DFT results

Within r²SCAN+rVV10, polar orthorhombic (Pca21) HfO2 with Y on 6.25% of the cation sites and Mo on 3.12% of the cation sites (stress-free, one quasi-random Hf29Y2MoO64 cell, uniform polarization reversal through the tetragonal structure) (remark: not checked against measurements) is found to have a switching barrier of 59.5 meV per formula unit, an energy of the reversed state relative to the start, with the dopants left in place of -6.7 meV per formula unit and a spontaneous polarization (half the charge switched along c) of 53.2 μC/cm².
Within r²SCAN+rVV10, the polar Pca2₁ phase of ZrO<sub>2</sub> with 6.25 cat.% Y and 3.12 cat.% Mo (stress-free, one quasi-random Zr29Y2MoO64 cell, uniform polarization reversal with the polar and spacer layers swapping roles) (remark: not checked against measurements) is found to have a switching barrier of 30.5 meV per formula unit, an energy of the reversed state relative to the start, with the dopants left in place of 1.4 meV per formula unit and a spontaneous polarization (half the charge switched along c) of 52.7 μC/cm².